Simulation summary

| formula | space group | case | theory | theoretical direct gap E<sub>g</sub>,dir [eV] |
|---|---|---|---|---|
| Bi<sub>2</sub>Sb<sub>4</sub>O<sub>8</sub>S | P-1 | - | HSE | 3.046 |
| NbSbO<sub>5</sub> | P4/n | - | GGA-PBEsol | 2.362 |
| AgPN2 | I-42d | at 8 GPa | ωB97X | 9.559 |
| LiF<sub>2</sub>H | P6<sub>3</sub>/mmc | - | HISS | 11.90 |